Simulation summary

clean Si(100)-p(2×2) buckled-dimer surface after addition of 0.8 HBr per nm², recoil ejection of Br from the surface, kick along the outward normal to the Br atom, which has 1 Br-Si bond to the surface and is outermost, 1.18 nm² cell at 0 K, one trajectory after a recoil of 4.988 eV by r²SCAN molecular dynamics => gain in potential energy (at 16.19 fs) 0.77 eV, gain in potential energy (at 33.79 fs) 1.71 eV, gain in potential energy (at 53.59 fs) 2.60 eV, gain in potential energy (at 77.79 fs) 3.33 eV, gain in potential energy (at 106.39 fs) 3.75 eV, gain in potential energy (at 141.59 fs) 4.01 eV
restructured amorphous Si3N4 with fluorine and NH, one impact of a neutral 25 eV Ar atom, incident along the normal, on a line that passes 0.33 Å from H 1.0 Å below the top and 0.78 Å from N 1.8 Å below the top, slab at 0 K, depths below the host's highest atom, negative above it by r²SCAN molecular dynamics (remark: the total energy wasn't well conserved; one trajectory, not a mean; a learned potential made the glass) => gain in potential energy (at 311.9 fs) 6.73 eV
clean W(100) surface, one impact of a neutral 25 eV He atom, incident along the normal, on a line that passes 0.19 Å from W 1.5 Å below the top and 0.21 Å from W 4.7 Å below the top, slab at 0 K, depths below the host's highest atom, negative above it by r²SCAN molecular dynamics (remark: one trajectory, not a mean) => gain in potential energy (at 0.4 fs) 0.11 eV, gain in potential energy (at 2.3 fs) 0.36 eV, gain in potential energy (at 4.1 fs) 0.98 eV, gain in potential energy (at 6.1 fs) 2.24 eV, gain in potential energy (at 8.1 fs) 4.10 eV, gain in potential energy (at 10.3 fs) 15.23 eV
clean Pt(111) surface, one impact of a neutral 4 eV Xe atom, incident at 45° from the normal, on a line that passes 1.30 Å from Pt at the top and 0.93 Å from Pt at the top, slab at 0 K, depths below the host's highest atom, negative above it by r²SCAN molecular dynamics (remark: one trajectory, not a mean) => gain in potential energy (at 1.3 fs) -0.06 eV, gain in potential energy (at 27.2 fs) -0.09 eV, gain in potential energy (at 53.7 fs) -0.13 eV, gain in potential energy (at 80.1 fs) -0.07 eV, gain in potential energy (at 107.1 fs) 0.30 eV, gain in potential energy (at 136.2 fs) 1.10 eV
clean Cu(111) surface, one impact of a neutral 25 eV Ar atom, incident along the normal, aimed at a point 0.1 Å from the middle of the widest gap between the top atoms, on a line that passes 1.36 Å from Cu at the top and 1.47 Å from Cu at the top, slab at 0 K, depths below the host's highest atom, negative above it by r²SCAN molecular dynamics (remark: one trajectory, not a mean) => gain in potential energy (at 36.6 fs) 13.47 eV, gain in potential energy (at 78.4 fs) 11.17 eV, gain in potential energy (at 106.8 fs) 13.48 eV, gain in potential energy (at 129.2 fs) 14.59 eV, gain in potential energy (at 149.5 fs) 12.66 eV, gain in potential energy (at 169.3 fs) 10.90 eV
Si0.5Ge0.5(100)-(2×1), with one H on each dimer atom, then modified (added HCl: 1.6 per nm²), recoil ejection of SiH2 from the surface, kick along the outward normal to the group SiH2 as a whole, which has 1 Si-Si and 1 Si-Ge bonds to the surface and whose Si lies 1.87 Å below the highest atom, 1.22 nm² cell at 0 K, one trajectory after a recoil of 5.673 eV by r²SCAN molecular dynamics => gain in potential energy (at 182.15 fs) 4.77 eV
bare monoclinic HfO2(-111), one impact of a neutral 25 eV Ar atom, incident along the normal, on a line that passes 0.83 Å from O 1.0 Å below the top and 1.46 Å from Hf 1.5 Å below the top, slab at 0 K, depths below the host's highest atom, negative above it by r²SCAN molecular dynamics (remark: one trajectory, not a mean) => gain in potential energy (at 1.2 fs) -0.03 eV, gain in potential energy (at 7.1 fs) 0.00 eV, gain in potential energy (at 13 fs) 0.45 eV, gain in potential energy (at 19.1 fs) 2.99 eV, gain in potential energy (at 25.9 fs) 8.06 eV, gain in potential energy (at 36.3 fs) 14.16 eV